{"compound": "C14H13BrO3", "space_group": "P-1", "method": "r2SCAN+rVV10", "mean Bader effective charge Q_B of C [e]": 0.19, "mean Bader effective charge Q_B of H [e]": 0.07, "mean Bader effective charge Q_B of O [e]": -1.19, "mean Bader effective charge Q_B of Br [e]": 0.04}
{"compound": "K2HfBr2Cl4", "space_group": "C2/m", "method": "r2SCAN+rVV10", "mean Bader effective charge Q_B of K [e]": 0.88, "mean Bader effective charge Q_B of Hf [e]": 2.44, "mean Bader effective charge Q_B of Br [e]": -0.67, "mean Bader effective charge Q_B of Cl [e]": -0.71}
{"compound": "C4H6AgN3O3S", "space_group": "P-1", "method": "r2SCAN+rVV10", "mean Bader effective charge Q_B of Ag [e]": 0.67, "mean Bader effective charge Q_B of C [e]": 0.21, "mean Bader effective charge Q_B of O [e]": -0.58, "mean Bader effective charge Q_B of N [e]": -0.24, "mean Bader effective charge Q_B of H [e]": 0.09, "mean Bader effective charge Q_B of S [e]": 0.35}
{"compound": "Mg4FeO5", "space_group": "P-1", "method": "r2SCAN+U", "mean Bader effective charge Q_B of Mg [e]": 1.75, "mean Bader effective charge Q_B of Fe [e]": 1.40, "mean Bader effective charge Q_B of O [e]": -1.68}
{"compound": "ErCo12B6", "space_group": "R-3m", "method": "r²SCAN", "mean Bader effective charge Q_B of Er [e]": 1.79, "mean Bader effective charge Q_B of Co [e]": 0.04, "mean Bader effective charge Q_B of B [e]": -0.37}
{"compound": "ZrNi4Cd", "space_group": "F-43m", "method": "r²SCAN", "mean Bader effective charge Q_B of Zr [e]": 1.63, "mean Bader effective charge Q_B of Ni [e]": -0.43, "mean Bader effective charge Q_B of Cd [e]": 0.08}
{"compound": "LaCu2InSn", "space_group": "P4/nmm", "method": "r²SCAN", "mean Bader effective charge Q_B of La [e]": 1.52, "mean Bader effective charge Q_B of Cu [e]": -0.48, "mean Bader effective charge Q_B of In [e]": -0.12, "mean Bader effective charge Q_B of Sn [e]": -0.44}
{"compound": "BaCuSi2P3", "space_group": "P2_1/m", "method": "r²SCAN", "mean Bader effective charge Q_B of Ba [e]": 1.45, "mean Bader effective charge Q_B of Cu [e]": 0.19, "mean Bader effective charge Q_B of Si [e]": 1.52, "mean Bader effective charge Q_B of P [e]": -1.56}
{"compound": "La2MgSnN", "space_group": "P4/mmm", "method": "r²SCAN", "mean Bader effective charge Q_B of La [e]": 1.42, "mean Bader effective charge Q_B of Mg [e]": 1.43, "mean Bader effective charge Q_B of Sn [e]": -2.18, "mean Bader effective charge Q_B of N [e]": -2.09}
{"compound": "Y7PS5", "space_group": "C2/m", "method": "r²SCAN", "mean Bader effective charge Q_B of Y [e]": 1.55, "mean Bader effective charge Q_B of P [e]": -2.25, "mean Bader effective charge Q_B of S [e]": -1.72}
{"compound": "K2InGaBr4", "space_group": "P2/m", "method": "r2SCAN+rVV10", "mean Bader effective charge Q_B of K [e]": 0.83, "mean Bader effective charge Q_B of In [e]": 0.71, "mean Bader effective charge Q_B of Ga [e]": 0.68, "mean Bader effective charge Q_B of Br [e]": -0.76}
{"compound": "C11H9F3N2O3", "space_group": "P-1", "method": "r2SCAN+rVV10", "mean Bader effective charge Q_B of C [e]": 0.38, "mean Bader effective charge Q_B of H [e]": 0.09, "mean Bader effective charge Q_B of O [e]": -0.71, "mean Bader effective charge Q_B of N [e]": -0.43, "mean Bader effective charge Q_B of F [e]": -0.68}
{"compound": "RbInSnBr6", "space_group": "P312", "method": "r2SCAN+rVV10", "mean Bader effective charge Q_B of Rb [e]": 0.86, "mean Bader effective charge Q_B of In [e]": 1.55, "mean Bader effective charge Q_B of Sn [e]": 1.21, "mean Bader effective charge Q_B of Br [e]": -0.60}
{"compound": "CaMg30CoO32", "space_group": "P4/mmm", "method": "r2SCAN+U", "mean Bader effective charge Q_B of Ca [e]": 1.47, "mean Bader effective charge Q_B of Mg [e]": 1.74, "mean Bader effective charge Q_B of Co [e]": 1.32, "mean Bader effective charge Q_B of O [e]": -1.72}
{"compound": "SrIn2I4", "space_group": "C2/m", "method": "r2SCAN+rVV10", "mean Bader effective charge Q_B of Sr [e]": 1.53, "mean Bader effective charge Q_B of In [e]": 0.61, "mean Bader effective charge Q_B of I [e]": -0.69}
{"compound": "Tl3RuBr7", "space_group": "P1", "method": "r2SCAN+rVV10", "mean Bader effective charge Q_B of Tl [e]": 0.70, "mean Bader effective charge Q_B of Ru [e]": 1.07, "mean Bader effective charge Q_B of Br [e]": -0.46}